Computed values

ordered W$_{0.5}$Mo$_{0.5}$Te$_{1.5}$Se$_{0.5}$, two-dimensional crystal | LAK (remark: doubtful: it includes the strain energy of another functional's geometry) | energy of mixing from WMoSe4 and WMoTe4 as such sheets: 14.84 meV/atom